We ran r2SCAN on NiTe$_2$ (space group #205) (remark: metallic, and in good metals electrons carry most of the heat) and found that its bulk over shear modulus is 1.11, its longitudinal sound speed is 3.79 km/s, its transverse sound speed is 2.42 km/s, its mean sound speed is 2.66 km/s, its Debye temperature is 280 K and its minimum lattice thermal conductivity is 0.60 W/(m K).

When Na2SnBr6 (space group P-31m) is calculated with r2SCAN+rVV10, the bulk over shear modulus is 2.21, the longitudinal sound speed is 2.19 km/s, the transverse sound speed is 1.16 km/s, the mean sound speed is 1.30 km/s, the Debye temperature is 123 K and the minimum lattice thermal conductivity is 0.26 W/(m K).

We ran r2SCAN+rVV10 on AgCrP$_2$Se$_6$ (space group #5) and found that its bulk over shear modulus is 1.90, its longitudinal sound speed is 3.29 km/s, its transverse sound speed is 1.83 km/s, its mean sound speed is 2.03 km/s, its Debye temperature is 212 K and its minimum lattice thermal conductivity is 0.47 W/(m K).

When CaAu$_2$Al$_5$ (space group #71) is calculated with r2SCAN (remark: metallic, and in good metals electrons carry most of the heat), the bulk over shear modulus is 1.91, the longitudinal sound speed is 5.03 km/s, the transverse sound speed is 2.79 km/s, the mean sound speed is 3.11 km/s, the Debye temperature is 348 K and the minimum lattice thermal conductivity is 0.83 W/(m K).

When V2Rh3Pt3 (space group Pm) is calculated with r2SCAN (remark: metallic, and in good metals electrons carry most of the heat), the bulk over shear modulus is 2.43, the longitudinal sound speed is 5.22 km/s, the transverse sound speed is 2.69 km/s, the mean sound speed is 3.02 km/s, the Debye temperature is 372 K and the minimum lattice thermal conductivity is 1.0 W/(m K).

When PtAg$_5$ (space group #8) is calculated with r2SCAN (remark: metallic, and in good metals electrons carry most of the heat), the bulk over shear modulus is 3.57, the longitudinal sound speed is 3.75 km/s, the transverse sound speed is 1.69 km/s, the mean sound speed is 1.91 km/s, the Debye temperature is 222 K and the minimum lattice thermal conductivity is 0.60 W/(m K).

We ran r2SCAN on TiTe (space group Pnma) and found that its bulk over shear modulus is 1.12, its longitudinal sound speed is 4.17 km/s, its transverse sound speed is 2.66 km/s, its mean sound speed is 2.93 km/s, its Debye temperature is 309 K and its minimum lattice thermal conductivity is 0.66 W/(m K).

When Mg$_2$FeRuGe$_2$ (space group #72) is calculated with r2SCAN (remark: metallic, and in good metals electrons carry most of the heat), the bulk over shear modulus is 1.93, the longitudinal sound speed is 5.28 km/s, the transverse sound speed is 2.92 km/s, the mean sound speed is 3.25 km/s, the Debye temperature is 379 K and the minimum lattice thermal conductivity is 0.95 W/(m K).

We ran r2SCAN+rVV10 on Ca$_2$AsI (space group #166) and found that its bulk over shear modulus is 1.54, its longitudinal sound speed is 4.15 km/s, its transverse sound speed is 2.45 km/s, its mean sound speed is 2.72 km/s, its Debye temperature is 259 K and its minimum lattice thermal conductivity is 0.52 W/(m K).

We ran r2SCAN+rVV10 on Li$_2$HPO$_3$·H$_2$O (space group #14) and found that its bulk over shear modulus is 1.75, its longitudinal sound speed is 5.55 km/s, its transverse sound speed is 3.16 km/s, its mean sound speed is 3.51 km/s, its Debye temperature is 497 K and its minimum lattice thermal conductivity is 1.5 W/(m K).

We ran r2SCAN on Zr$_2$Pd$_3$Au$_2$ (space group #12) (remark: metallic, and in good metals electrons carry most of the heat) and found that its bulk over shear modulus is 2.77, its longitudinal sound speed is 4.53 km/s, its transverse sound speed is 2.24 km/s, its mean sound speed is 2.51 km/s, its Debye temperature is 290 K and its minimum lattice thermal conductivity is 0.75 W/(m K).

We ran r2SCAN on SrSn(AsO$_4$)$_2$ (space group #147) and found that its bulk over shear modulus is 1.68, its longitudinal sound speed is 4.30 km/s, its transverse sound speed is 2.48 km/s, its mean sound speed is 2.75 km/s, its Debye temperature is 341 K and its minimum lattice thermal conductivity is 0.89 W/(m K).